When the gas-phase ion-pair formation e⁻ + GeH3Et → GeH3⁻ + C2H5⁺ + e⁻ is calculated with PBE0-D3(BJ)//ωB97X-D3(BJ) (remark: not checked against measurements), the thermodynamic threshold (T = 0 K) is 9.64 eV.
When the gas-phase dissociative electron attachment e⁻ + Nb(OH)3 → Nb(OH)2⁻ + OH is calculated with ωB97M-V//ωB97X-D3(BJ) (remark: not checked against measurements; a ground state's spin is unsure), the thermodynamic threshold (T = 0 K) is 4.11 eV.
We ran r2SCAN-D4//ωB97X-D3(BJ) on the gas-phase ion-pair formation e⁻ + GaCl2(OiPr) → GaCl2⁻ + OiPr⁺ (rearranged) + e⁻ (remark: not checked against measurements) and found that its thermodynamic threshold (T = 0 K) is 6.26 eV.
When dissociative electron attachment to gas-phase SiCl<sub>2</sub>(py) yielding Cl⁻ and SiCl(py) (py: pyridine) is calculated with B2GP-PLYP-D3(BJ)//ωB97X-D3(BJ) (remark: not checked against measurements), the thermodynamic threshold (T = 0 K) is 0.68 eV.
When the gas-phase ion-pair formation e⁻ + SnClBr3 → SnBr3⁺ + Cl⁻ + e⁻ is calculated with PBE0-D3(BJ)//ωB97X-D3(BJ) (remark: not checked against measurements), the thermodynamic threshold (T = 0 K) is 8.14 eV.
When the gas-phase dissociative electron attachment e⁻ + AlMe2(SMe) → AlMe(SMe) + CH3⁻ is calculated with B2GP-PLYP-D3(BJ)//ωB97X-D3(BJ) (remark: not checked against measurements), the thermodynamic threshold (T = 0 K) is 3.45 eV.
When the gas-phase dissociative electron attachment e⁻ + ZnH(NMe2) → ZnH⁻ + NMe2 is calculated with r2SCAN-D4//ωB97X-D3(BJ) (remark: not checked against measurements), the thermodynamic threshold (T = 0 K) is 2.01 eV.
When the gas-phase dissociative electron attachment e⁻ + YHEt2 → YHEt + C2H5⁻ is calculated with B2GP-PLYP-D3(BJ)//ωB97X-D3(BJ) (remark: not checked against measurements), the thermodynamic threshold (T = 0 K) is 3.12 eV.
When the gas-phase dissociative electron attachment e⁻ + ICN → CI⁻ + N (parent molecule: cyanogen iodide) is calculated with ωB97M-V//ωB97X-D3(BJ) (remark: not checked against measurements), the thermodynamic threshold (T = 0 K) is 6.64 eV.
When the gas-phase dissociative ionization e⁻ + Mg(OH) → Mg + OH⁺ + 2 e⁻ is calculated with r2SCAN-D4//ωB97X-D3(BJ) (remark: not checked against measurements), the thermodynamic threshold (T = 0 K) is 16.24 eV.
When the gas-phase dissociative electron attachment e⁻ + GeCl2(NEtMe) → GeCl2 + NEtMe⁻ is calculated with B2GP-PLYP-D3(BJ)//ωB97X-D3(BJ) (remark: not checked against measurements), the thermodynamic threshold (T = 0 K) is 0.72 eV.
When e + GeH(OH) → OH + GeH+ + 2e (dissociative ionization, gas phase) is calculated with ωB97M-V//ωB97X-D3(BJ) (remark: not checked against measurements), the thermodynamic threshold (T = 0 K) is 11.93 eV.
When the gas-phase dissociative ionization e⁻ + Sb(OEt)2 → Sb(OEt)⁺ + OEt + 2 e⁻ is calculated with ωB97M-V//ωB97X-D3(BJ) (remark: not checked against measurements; a structure keeps a stray imaginary mode), the thermodynamic threshold (T = 0 K) is 10.35 eV.
When loss of a neutral Bi atom on electron ionization of gaseous Bi(OH) to leave OH⁺ and 2 free electrons is calculated with B2GP-PLYP-D3(BJ)//ωB97X-D3(BJ) (remark: not checked against measurements), the thermodynamic threshold (T = 0 K) is 15.68 eV.
When dissociative electron attachment to gas-phase MoBr(CO)4 producing MoBr(CO)3⁻ and CO is calculated with ωB97M-V//ωB97X-D3(BJ) (remark: not checked against measurements), the thermodynamic threshold (T = 0 K) is -2.27 eV.
We ran ωB97M-V//ωB97X-D3(BJ) on the gas-phase dissociative ionization e⁻ + InF(OH)2 → InF(OH) + OH⁺ + 2 e⁻ (remark: not checked against measurements) and found that its thermodynamic threshold (T = 0 K) is 16.45 eV.